compound & space group & system & experiment & theory & remark & result \\
\hline
NiIn$_{6}$ & #123 & - & - & r2SCAN & - & D(E) averaged from about 0.4 eV below to about 0.4 eV above E$_{F}$ 0.479 states/eV per atom \\
Fe4PtPd3 & Cmmm & neutral Pd-on-Fe antisite, 32-atom cell, from the pure elements & - & r2SCAN & - & energy of formation 0.02 eV \\
Y6PdBi2 & P-62m & - & - & PET-MAD-S 1.6 (machine-learned potential) & - & K$_{0}$ 59 GPa \\
IrBiP(001) slab & #14 & 5.9 Å thick film & - & PET-MAD-S 1.6 (machine-learned potential) & - & surface energy σ 1.09 J m-2 \\
Sc$_{2}$ZrIn & #139 & - & - & PBEsol & - & Debye temperature Θ$_{D}$ from the average sound velocity 316.3 K \\
LaSb2O4Br & P4/mmm & - & - & PBEsol & - & V/N 16.8 Å^3/atom \\
YPdAl(001) slab & #62 & 11.5 Å thick film & - & r2SCAN+D3(BJ)-ATM & - & electron work function 3.24 eV \\
Sc$_{3}$GaN$_{4}$ & #12 & neutral vacancy on the N sublattice (V$_\text{N}$) (next to 2 Ga and 4 Sc), 32-atom simulation cell, with respect to the elemental phases & - & HSE06 & doubtful: it includes the strain energy of another functional's geometry & energy of formation 3.29 eV \\
BaMo$_{2}$F$_{8}$ & #71 & - & - & WC & not the ground state & maximum atom-resolved spin moment 2.423 μB \\
Ge$_{9}$C & #8 & neutral Ge self-interstitial (Ge$_\text{i}$), simulation box of 30 atoms & - & HSE06 & - & D(E) averaged from about 0.4 eV below to about 0.4 eV above E$_{F}$ 0.087 states/eV per atom \\
Mg$_{2}$Zn$_{2}$Se$_{3}$Te(010) slab & #8 & 8.3 Å thick film & - & r2SCAN+D3(BJ) & - & surface energy σ 0.55 J m-2 \\
La2YRh4Sb3 & P-4m2 & neutral Rh-on-Sb antisite (5-fold site), 30-atom cell, from the pure elements & - & r2SCAN+D3(BJ) & doubtful: it includes the strain energy of another functional's geometry & energy of formation 2.18 eV \\
Fr4TlBr5 & I4 & - & - & PBEsol & - & lowest optical phonon frequency at Γ (imaginary shown as negative) 24.11 cm-1; average ε$_{∞}$ 3.060; long-wavelength index of refraction (isotropic average) 1.749; birefringence n$_{∥}$ − n$_{⊥}$ relative to the optic axis -0.017 \\
Y$_{4}$ScSe$_{4}$ & #87 & - & - & SevenNet-l3i5 (machine-learned potential) & - & lowest optical phonon frequency at Γ (imaginary shown as negative) 44.58 cm-1 \\
Nb2WCrC2 & P4mm & (110) surface, 11.1 Å film & - & HSE06 & - & electron work function 4.52 eV \\
CsKH$_{2}$Br$_{4}$ & #97 & - & - & HSE12s & - & conduction-band effective mass 0.38 m_0 \\
AuAsTe(100) slab & #12 & 5.7 Å thick film & - & r2SCAN & - & average nearest-neighbor distance 2.489 angstrom; extent of the slab's atomic coordinates along the surface normal 5.135 angstrom; minimum distance between any two atoms 2.416 angstrom \\
RuIr4 & I4/m & (110) surface, 17.1 Å film & - & HSE06 & - & D(E) averaged from about 0.2 eV below to about 0.2 eV above E$_{F}$ 0.773 states/eV per atom \\
TiNb$_{2}$WAl$_{12}$ & #35 & neutral H interstitial (H$_\text{i}$), simulation box of 48 atoms & - & HSE12s & - & D(E) averaged from about 0.4 eV below to about 0.4 eV above E$_{F}$ 0.136 states/eV per atom \\
V$_{2}$O$_{5}$ (divanadium pentoxide) & #12 & - & V2O5 (Pmmn): formation enthalpy -373 kcal/mol (298 K) & mBEEF & doubtful: it includes the strain energy of another functional's geometry & heat of formation -2.46 eV atom⁻¹ \\
PtPd$_{2}$Au & #166 & - & - & HSE12s & - & D(E) averaged from about 0.2 eV below to about 0.2 eV above E$_{F}$ 0.865 states/eV per atom; average band velocity magnitude at E$_{F}$ 4.302 10⁵ m/s \\
SrPdGe3 & Fmm2 & - & - & LDA & - & D(E) averaged from about 0.4 eV below to about 0.4 eV above E$_{F}$ 0.344 states/eV per atom \\
Mg$_{2}$Pt$_{3}$Si & #166 & neutral antisite Mg on the Si sublattice (Mg$_\text{Si}$), simulation box of 24 atoms & - & r2SCAN & - & mean outward relaxation of the nearest neighbours around the defect 0.088 angstrom; largest displacement of a host atom 0.120 angstrom \\
Sc$_{2}$ZrN$_{2}$ & #166 & - & - & r2SCAN+SOC & - & D(E) averaged from about 0.4 eV below to about 0.4 eV above E$_{F}$ 0.517 states/eV per atom \\